{"compound": "H-terminated Si(100)-(2×1) (one H per dimer atom) after addition of 3.4 HCl per nm²", "system": "recoil ejection of Cl from the surface, outermost Cl atom with 1 Cl-Si bond to the surface, 4.685 eV recoil along the outward surface normal, 1.18 nm² cell, 0 K, single trajectory", "method": "r2SCAN molecular dynamics", "rise of the Cl (at 10.31 fs) [Å]": 0.51, "rise of the Cl (at 22.53 fs) [Å]": 1.04, "rise of the Cl (at 37.93 fs) [Å]": 1.56, "rise of the Cl (at 59.93 fs) [Å]": 2.00, "rise of the Cl (at 136.93 fs) [Å]": 2.50}